DFT results

Q: What does DFT-PBEsol give for wurtzite Al0.83Sc0.17N doped with 16.7% Ga on the cation sites (stress-free, one quasi-random Al32Sc8Ga8N48 cell, uniform polarization reversal through the layered hexagonal structure) (remark: not checked against measurements)?
A: The polarisation switching barrier is 168.5 meV per formula unit and the E_reversed − E_initial (dopants fixed in place) is 2.0 meV per formula unit.

Q: What does RPBE//r2SCAN+rVV10 give for the reaction triazole → C2H2N3* + H* (by C-H scission; triazole = 1,2,4-triazole) on clean Mo(110) surface (1.12 nm² cell) (remark: r2SCAN+rVV10 missed its lab check on barriers)?
A: The surface reaction barrier starting from the adsorbed state is 0.63 eV and the transition-state energy referenced to the reactants at infinite separation is -0.15 eV.

Q: What does LAK on r2SCAN geometries give for an O atom (bonded to 1 In and 2 Ga; 3.05 Å from the defect) (the higher in coupling of 2 such) at an O vacancy (charge +2; the missing O was bonded to 1 In and 2 Ga; nearest metals In at 2.1 Å, Ga at 2.2 Å, Ga at 2.3 Å, Ga at 2.7 Å and Ga at 3.2 Å) in In-Ga-O in the amorphous phase (In:Ga at. ratio 1:1) (remark: such values missed their lab check; a learned potential made the glass; includes a lasting rearrangement of the glass)?
A: The ¹⁷O C_Q is 6.21 MHz.

Task: estimate the ωB97M-V//ωB97X-D3(BJ) result for the gas-phase dissociation AsCl2(NCO) → AsCl(NCO) + Cl (remark: not checked against measurements).
Answer: BDE(0 K) 3.18 eV

Q: What does rev-vdW-DF2 give for the elementary step WOF4* + SiI3* → WOF3* + SiFI3* on Si-terminated tetragonal WSi2(112) (remark: this method missed its lab check; further bonds break past the saddle)?
A: The E_a relative to separately adsorbed reactants is 0.45 eV.

Task: estimate the DFT-HSE06 result for one added water molecule (whole or as two hydroxyls) in amorphous InGaZnO4 of low density (5.24 g/cm³) (mean over sites beside voids) (remark: a learned potential made the glass; not checked against measurements, and a related check on crystals missed).
Answer: energy of the dissociated state (two OH groups) relative to the molecular state -0.28 eV

Q: What does HSE06 on r2SCAN geometries give for a Ga atom (bonded to 4 O at 1.80 to 1.91 Å) in a-In–Ga–Zn–O with cation ratio In:Ga:Zn = 2:1:1 (defect-free, quenched sample 3) (remark: such values missed their lab check; a learned potential made the glass)?
A: The quadrupole interaction constant C_Q of the ⁷¹Ga nucleus is 22.2 MHz.

Task: estimate the r2SCAN on r2SCAN+rVV10 geometries result for one NH3 molecule in porous organosilicate glass (SiCOH) with two methyl groups to three Si (modelled as Si27C18O45H54) (at one cell's lowest site, centred 2.47 Å from the nearest atom of the undisturbed glass, closest contact H to O 2.39 Å) (remark: not checked against measurements; the glass is a bond-switching model).
Answer: energy of solution from the gas phase (negative if energetically favourable) -0.22 eV

Task: estimate the r2SCAN molecular dynamics result for one impact of a neutral 15 eV He atom on clean W(100) surface (incident along the normal, on a line that passes 1.86 Å from W at the top and 1.99 Å from W at the top, slab at 0 K) (remark: not checked against measurements; one trajectory, not a mean).
Answer: He kinetic energy after reflection 11.31 eV, fraction of incident energy retained by the reflected He 75.4 %, angle between the outgoing direction of the reflected He and the surface normal 37 ° and angular deflection of the scattered helium from its initial direction 143 °

Task: estimate the rev-vdW-DF2//r2SCAN+rVV10 result for (dimethylamino)trimethylsilane adsorbed on TiN(111) fully covered by F atoms sitting where the next N layer would be (0.93 nm² cell) (remark: not checked against measurements).
Answer: adsorption energy for molecular (undissociated) adsorption, negative if favorable -0.42 eV

Task: estimate the CCSD(T)//ωB97X-D3(BJ) result for the metathesis reaction PtCl2(CO)2 + BH3 → PtHCl(CO)2 + BH2Cl in the gas phase (remark: not checked against measurements).
Answer: heat of reaction ΔH at 298 K -76.4 kJ mol⁻¹

Q: What does DFT (LDA) give for a parallel bilayer of MoS2 midway between AbA BcB and AbA CaC stacking (under a vertical pressure of 1 GPa, sites lettered from the bottom, anions in capitals) (remark: not checked against measurements)?
A: The generalised stacking-fault enthalpy measured from the AbA BcB registry is 27.00 meV per unit cell and the van der Waals gap (distance between facing atomic planes) is 2.921 Å.

Task: estimate the DFT-r2SCAN result for a K interstitial (K_i) in alpha-quartz silicon(IV) oxide (net spin 0 μB at charge +1 and 1 μB at charge 0) (remark: one charge is never the lowest (negative U)).
Answer: ΔQ (+1/0) 9.10 amu^½ Å and peak atomic displacement for the +1/0 charge-state pair 0.86 Å

Q: What does r2SCAN-D4//ωB97X-D3(BJ) give for the gas-phase dissociative ionization e⁻ + Si(nPr)Cl → SiCl⁺ + nPr + 2 e⁻ (remark: not checked against measurements)?
A: The minimum energy thermochemically required for the reaction at 0 K is 10.18 eV.

Q: What does r2SCAN molecular dynamics give for one impact of a neutral 25 eV Ne atom on clean (-111) surface of monoclinic HfO2 (incident along the normal, aimed at a point 0.1 Å from the highest Hf atom, on a line that passes 1.69 Å from O at the top and 0.10 Å from Hf 0.9 Å below the top, slab at 0 K, depths below the host's highest atom, negative above it) (remark: one trajectory, not a mean)?
A: The net potential-energy increase ΔE_p after 0.8 fs is -0.01 eV, the net potential-energy increase ΔE_p after 5 fs is -0.01 eV, the net potential-energy increase ΔE_p after 9.2 fs is 0.12 eV, the net potential-energy increase ΔE_p after 13.5 fs is 1.47 eV, the net potential-energy increase ΔE_p after 19.2 fs is 21.63 eV and the net potential-energy increase ΔE_p after 20 fs is 22.28 eV.

Task: estimate the r2SCAN + spin-orbit coupling + Boltzmann transport result for Ta3Be2 in P4/mbm (remark: the same calculation in r2SCAN missed its lab check; the phonons aren't converged; the mean free path is too short for Boltzmann transport to be reliable).
Answer: ρ_ph along the a axis at 673 K 102 uOhm cm, ρ_ph along the c axis at 673 K 53.1 uOhm cm and direction-averaged phonon-limited resistivity at 673 K 77.9 uOhm cm

Task: estimate the r2SCAN+rVV10 result for tin-doped wurtzite ZnO (4.17% of the cation sites) with 4.17% compensating cation vacancies (stress-free, one quasi-random Zn44Sn2O48 cell, single domain) (remark: not checked against measurements).
Answer: 33 component of the piezoelectric stress tensor e 1.79 C/m2, 31 component of the piezoelectric stress tensor e -0.51 C/m2, 15 component of the piezoelectric stress tensor e -0.46 C/m2 and e31,f -1.58 C/m2

Task: estimate the RPBE result for TiCr2 in Fd-3m (remark: not checked against measurements).
Answer: squared free-carrier (Drude) plasma energy 15.6 eV²

Q: What does DFT-r2SCAN give for antisite N on the Al sublattice (NAl) in wurtzite aluminium nitride in No. 186 (in its lowest form at each charge) (remark: not checked against measurements)?
A: The lowest eigenvalue of the elastic dipole tensor in charge state 0 (positive for lattice expansion) is -12.5 eV, the intermediate eigenvalue of the elastic dipole tensor in charge state 0 (positive for lattice expansion) is -12.3 eV and the maximum eigenvalue of the elastic dipole tensor P_ij for q = 0 (positive = expansive) is 4.5 eV.

Q: What does r2SCAN+rVV10//rev-vdW-DF2 give for the surface reaction CH3* → CH2* + H* on the Al-terminated γ-TiAl(110) surface (remark: the same calculation in rev-vdW-DF2 missed its lab check; the slab's lower magnetic state isn't used)?
A: The activation energy (E_a) relative to the adsorbed reactant state is 0.94 eV.

Q: What does HSE06 on r2SCAN+rVV10 geometries give for antipolar orthorhombic Pbca ZrO2 with a calcium cation fraction of 3.12% and a compensating oxygen-vacancy concentration of 1.56% of O sites (clamped to the polar phase's (001) plane at -3% biaxial strain, in its own lowest orientation, one quasi-random Zr31CaO63 cell) (remark: not checked against measurements)?
A: The computed band gap (counting any defect levels) is 5.24 eV.

Task: estimate the DFT-r2SCAN result for a Ga atom (bonded to 4 O; 3.65 Å from the defect) at an O vacancy (charge 0; the missing O was bonded to 2 Ga and 1 Zn; nearest metals Ga at 1.5 Å, Ga at 1.7 Å, Zn at 2.2 Å, Ga at 3.2 Å and Ga at 3.3 Å) in Ga-Zn-O in the amorphous phase (Ga:Zn at. ratio 2:1) (remark: not checked against measurements; a learned potential made the glass; with the core hole its sign may differ).
Answer: Ga 1s binding energy shift without final-state effects, relative to the Ga average in the defect-free film -0.52 eV and initial-state gallium 1s core-electron binding energy minus that of the same atom without the defect -0.06 eV

Q: What does RPBE//rev-vdW-DF2 give for the reaction AlHCl* → AlCl* + H* on Al/Ni-terminated NiAl(110) (remark: this method puts whole depositions too far uphill)?
A: The reaction energy relative to isolated adsorbed species, without coadsorbate interactions is -0.15 eV.

Task: estimate the DFT-PBEsol result for a complex of O on the C site and a C vacancy defect (OC–VC) in β-carborundum (in the lowest form on its migration path) (remark: a rival form or path lies close; not checked against measurements).
Answer: lowest diagonal component of the elastic dipole tensor in its principal axes, for charge state +2 and a Fermi level at the valence band edge (positive if it swells the crystal) -19.0 eV, middle of the three eigenvalues of the elastic dipole P, charge state q = +2, Fermi level pinned at the VBM, P > 0 for expansion -7.0 eV and largest principal value of the elastic dipole tensor in charge state +2 with the Fermi level at the VBM (positive for lattice expansion) 18.6 eV